HSE06 gives In$_{21}$Li$_{17}$O$_{40}$ [P1, triclinic] a calculated electronic band gap of 3.15 eV.
HSE06 predicts that BaNa$_{2}$O$_{2}$ [P$\bar{3}$m1, trigonal] has a calculated direct band gap of 4.46 eV.